Simulation summary

Q: What does TASK give for near-interfacial nitrogen vacancy in the SiO2/GaN(1-100) system (at a depth of 0.5 Å in the GaN from interface 1) (remark: one site in one model; shallow levels aren't counted; the defect moves or rebonds away from this site; includes a wider rearrangement of the stack)?
A: The q(EF = E_VBM), GaN is 3 e and the stable charge state at the CBM of GaN is -1 e.

Q: What does HISS give for an interface-adjacent H interstitial in the Al2O3/GaN(0001) heterostructure (a-Al2O3/GaN(000-1) (N face) interface 2, 2.0 Å into the a-Al2O3, 1 O bonded at q = +1, 2 Al bonded at q = -1) (remark: one site in one model; shallow levels aren't counted; its depth differs with its charge)?
A: The q(EF = E_VBM), GaN is 1 e and the stable charge state at the CBM of GaN is -1 e.

Task: estimate the HSE06 result for an interface-adjacent H interstitial in the Al2SiO5/GaN(0001) heterostructure (5.1 Å into the GaN from interface 2, the N face, (000-1), of GaN against Al2SiO5, bonded to 1 Ga + 1 N at charge +1, bonded to 3 Ga at charge -1) (remark: one site in one model; shallow levels aren't counted).
Answer: q(EF = E_VBM), GaN 1 e and stable charge state at the CBM of GaN -1 e

Q: What does TASK give for the •Ga≡N3 defect near the HfO2/GaN(0001) interface (depth 0.7 Å in the GaN, Ga-polar (0001) face against HfO2, interface 1) (remark: one site in one model; shallow levels aren't counted)?
A: The q(EF = E_VBM), GaN is 1 e and the stable charge state at the CBM of GaN is -1 e.

Q: What does TASK give for an N vacancy near the interface of pseudomorphic Al0.25Ga0.75N on GaN(0001) (1.0 Å into the Al0.25Ga0.75N from interface 1, the Ga face, (0001), of GaN against Al0.25Ga0.75N, at a site bonded to 4 Ga) (remark: one site in one model; shallow levels aren't counted)?
A: The q(EF = E_VBM), GaN is 1 e and the stable charge state at the CBM of GaN is -1 e.

Q: What does HSE06 give for an N vacancy near the Si3N4/GaN interface, polar faces of GaN (a-Si3N4/GaN(000-1) N-face, interface 2, 4.0 Å into the a-Si3N4, site bonded to 3 Si) (remark: one site in one model; shallow levels aren't counted; the defect moves or rebonds away from this site)?
A: The q(EF = E_VBM), GaN is 3 e and the stable charge state at the CBM of GaN is -1 e.

Task: estimate the HISS result for an H interstitial near the interface of fully strained Al0.5Ga0.5N on GaN(0001) (2.4 Å into the Al0.5Ga0.5N from interface 1, the Ga face, (0001), of GaN against Al0.5Ga0.5N, bonded to 1 N at charge +1, bonded to 2 Al + 1 Ga at charge -1) (remark: one site in one model; shallow levels aren't counted; its depth differs with its charge).
Answer: q(EF = E_VBM), GaN 1 e and stable charge state at the CBM of GaN -1 e